Calculated properties

r2SCAN+rVV10 predicts that the Ba₂YInSe₅(010) surface (Cmc2₁, No. 36) (terminated by Se over InSe) has a theoretical surface band gap of 0.96 eV.

r2SCAN with HSE06 band edges gives O vacancy in SrSnO3 (Cmcm) (site 4c at 0 0.93 0.25, in the growth that favours it most) a formation energy E_f of the defect with charge +2 for a Fermi level at the top of the valence band of -3.91 eV, a formation energy E_f of the defect with charge +1 for a Fermi level at the top of the valence band of -1.16 eV, a formation energy E_f of the defect with charge 0 for a Fermi level at the top of the valence band of 1.72 eV, a formation energy E_f of the defect with charge -1 for a Fermi level at the top of the valence band of 5.91 eV and a formation energy E_f of the defect with charge -2 for a Fermi level at the top of the valence band of 10.16 eV.

DFT (r2SCAN) gives the (101) surface of tetragonal LaOF (P4/nmm) (ending in OF over La) a perpendicular relaxation of the outermost oxygen atoms away from the slab's central plane of -0.09 angstrom and a perpendicular relaxation of the outermost fluorine atoms away from the slab's central plane of -0.09 angstrom.

r2SCAN with HSE06 band edges predicts that a Mg-for-Li substitution (Mg_Li) in Li₂Ti₆O₁₃ (C2/m, No. 12) (under the most favorable growth conditions for the defect) (remark: further charges may be stable) has a midgap formation energy of -0.76 eV.

r2SCAN+rVV10 gives a neutral O vacancy in ScOBr (Pmmn) (O-rich) an energy of formation with atoms fixed at their unrelaxed positions of 7.05 eV and a total moment difference (final − initial) of 0.0 μ_B.

DFT (r2SCAN) gives the Co₆GaAl₅(001) surface (Cmmm, No. 65) (terminated by a half-occupied layer of GaAl₂ over 3 Co) a surface energy of 2.9 J m-2.

r2SCAN with HSE06 band edges gives a Sb-for-Pb substitution (Sb_Pb) in CaPbF₆ (Fm3̄m, No. 225) (at the chemical potentials of the host's decomposition phases) (remark: further charges may be stable) a formation energy E_f of the defect with charge +1 for a Fermi level at the top of the valence band of -3.03 eV.

r2SCAN with HSE06 band edges predicts that Y on the Sr site (Y_Sr) in SrY₂O₄ (Cmcm, No. 63) (under the most favorable growth conditions for the defect) has a midgap formation energy of -1.35 eV.

r2SCAN+rVV10 with HSE06 band edges gives a Cs vacancy defect (Vac_Cs) in vacancy-ordered double perovskite Cs₂TeI₆ (at the chemical potentials of the host's decomposition phases) (remark: further charges may be stable) a midgap formation energy of 1.15 eV.

hybrid DFT (HSE06) gives the AgCuInGaTe₄(110) surface (I4̄, No. 82) (terminated by CuInTe₂ over Te, from the bulk band edges) an ionization energy of 5.3 eV.

DFT (r2SCAN) gives the (001) surface of SrB2O4 (Pbcn) (ending in O over B, from the bulk band edges) an electron affinity of 0.8 eV.

hybrid DFT (HSE06) predicts that an Al-for-Ga substitution adjacent to a Ca-for-Ga substitution (Al_Ga–Ca_Ga) in beta-Ga₂O₃ has a total magnetization for charge state q = +1 of 2 μ_B, a total magnetization for charge state q = 0 of 1 μ_B and a total magnetization for charge state q = -1 of 0 μ_B.

DFT (r2SCAN) gives CuPtF₆ (P1̄, No. 2) a hull distance of 0.0 meV per atom, a cohesive energy of the solid of 3.51 eV per atom, a volumetric mass density of 6.38 g cm⁻³ and a formation energy with SOC of -1.675 eV per atom.

DFT (r2SCAN) predicts that a neutral Nb vacancy in CaNb2O6 (Pbcn) (Nb-rich) has an energy of formation with atoms fixed at their unrelaxed positions of 18.88 eV and a total moment difference (final − initial) of 1 μ_B.

DFT (r2SCAN) gives a neutral Ta vacancy defect (Vac_Ta) in Ta₅Ga₃ (I4/mcm, No. 140) (4b position, fractional coordinates (0, 0.5, 0.25), tantalum-rich conditions) an energy of formation with atoms fixed at their unrelaxed positions of 2.87 eV and a total moment difference (final − initial) of 0.0 μ_B.

hybrid DFT (HSE06) predicts that the C₁₃H₁₄Cl₂N₂Zn(001) surface (P2₁/m, No. 11) (terminated by 2 H over 2 H and H₂Cl, from the bulk band edges) has an ionization energy of 7.0 eV.

DFT (r2SCAN) gives the Cu₂MgSiTeSe₃(111̄) surface (Cm, No. 8) (terminated by a half-occupied layer of Mg over Se, from the bulk band edges) an ionization energy of 5.0 eV.

r2SCAN+rVV10 with HSE06 band edges predicts that a P-for-S substitution (P_S) in PtS₂ (R3̄m, No. 166) has an ε(0/+1) − Ev of 0.40 eV, an Ec − ε(0/+1) of 1.68 eV, an ε(−1/0) − Ev of 1.03 eV and an Ec − ε(−1/0) of 1.04 eV.

r2SCAN with HSE06 band edges predicts that Cd on the Ge site (Cd_Ge) in wurtzite-derived CdGeN₂ (remark: further charges may be stable) has an unpaired electron count at charge 0 of 2, an unpaired electron count at charge -1 of 1 and an unpaired electron count at charge -2 of 0.00.

hybrid DFT (HSE06) predicts that the Gd₅Y₁₁O₂₄(001) surface (P1, No. 1) (terminated by O over YO, O and Y₂O, from the bulk band edges) has an electron affinity of 0.4 eV.

r2SCAN with HSE06 band edges predicts that Ge vacancy in post-perovskite MgGeO3 (Cmcm) (in the growth that favours it most) (remark: further charges may be stable) has a midgap formation energy of 4.30 eV.

DFT (r2SCAN) gives the (110) surface of SrNi2B2 (Cmcm) (ending in SrNi2 over 2 B) a mean in-plane tensile surface stress of -0.1 N/m.

r2SCAN with HSE06 band edges gives a Ti-for-Nb substitution (Ti_Nb) in double perovskite Sr₂InNbO₆ (P2₁/c, No. 14) (remark: further charges may be stable) an ε(−1/0) − Ev of 1.17 eV and an Ec − ε(−1/0) of 4.11 eV.

hybrid DFT (HSE06) gives the Ca₂PO₃N(001) surface (Pnma, No. 62) (terminated by Ca over 2 O, from the bulk band edges) an electron affinity of -1.1 eV.

r2SCAN+rVV10 with HSE06 band edges gives a F-for-S substitution (F_S) in 2H-MoS₂ (P6₃/mmc, No. 194) (under the most favorable growth conditions for the defect) (remark: The perfect crystal gains by a distortion that a defect or a carrier set off in another calculation, so it is probably unstable at 0 K, and these numbers are for the undistorted form) a midgap formation energy of 1.37 eV.

DFT (r2SCAN) gives the BaPtGe₃(101) surface (I4mm, No. 107) (terminated by a half-occupied layer of Ba over Ge and Pt and, on the other side, terminated by a half-occupied layer of Ba over Ge and Ge) an avg. surface energy γs of 0.86 J m-2 and a mean surface stress (fxx + fyy)/2 (tension positive) of 1.7 N/m.

r2SCAN+U predicts that SrAg₂MnV₂O₈ (C2/c, No. 15) has a hull distance of 23 meV per atom and a volumetric mass density of 5.18 g cm⁻³.

r2SCAN+rVV10 with HSE06 band edges gives an In-for-Cd substitution (In_Cd) in wurtzite CdSe (under the most favorable growth conditions for the defect) a midgap formation energy of -0.44 eV.

r2SCAN+rVV10 predicts that the CsSCN(010) surface (Pnma, No. 62) (terminated by CsSCN over CsSCN, from the bulk band edges) has an ionization energy of 5.5 eV.

DD-RSH-CAM predicts that Se vacancy in BaBiSe2F (P4/nmm) (site 2c at 0.25 0.25 0.8) (remark: further charges may be stable; By its imaginary polar vibration the perfect crystal would distort at 0 K, and these numbers are for the undistorted form) has an ε(+1/+2) − Ev of 0.99 eV, an Ec − ε(+1/+2) of 0.00 eV, an ε(0/+1) − Ev of 0.99 eV and an Ec − ε(0/+1) of 0.00 eV.

r2SCAN+rVV10 with HSE06 band edges gives C on As's site in MgIn2SnAs4 (I-42m) an ε(−1/0) − Ev of 0.03 eV and an Ec − ε(−1/0) of 0.89 eV.

RPA+ on r2SCAN's orbitals predicts that vacancy-mediated Al diffusion on the Si sublattice in SiC (4H, singly negative, unpaired electrons: 2) (remark: r2SCAN's gap at that k-point is only 0.46 eV in one structure, and the RPA is unsure at small gaps; The program warned of lost_moment; this method missed its lab check) has a migration energy within the (0 0 1) plane of 5.38 eV.